rock-salt HfB (Fm-3m): calculated and measured properties

Lattice constant a. In the lab it is 4.62 Å (NaCl type). Calculations give 4.759 Å with DFT (LDA), 4.822 Å with DFT-r2SCAN, 4.843 Å with DFT-PBE and 4.791 Å with DFT-PBEsol.

Density. Measurements give 12.8 g/cm³ (cubic). Calculations give 11.19 g/cm³ with DFT-r2SCAN, 11.43 g/cm³ with DFT-PBEsol, 11.07 g/cm³ with DFT-PBE and 11.66 g/cm³ with DFT (LDA).

Band gap. In the lab it is 0 eV (cubic, a metal, no gap). Calculations give 0.00 eV with revPBE, 0.00 eV with DFT (LDA), 0.00 eV with DFT-r2SCAN, 0.00 eV with PBE+SOC, 0.00 eV with WC, 0.00 eV with v2-sregTM, 0.00 eV with optB88-vdW, 0.00 eV with TPSS, 0.00 eV with DFT-PBE, 0.00 eV with BLYP, 0.00 eV with DFT-HSE06, 0.00 eV with AM05, 0.00 eV with DFT-PBEsol and 0.00 eV with MS2.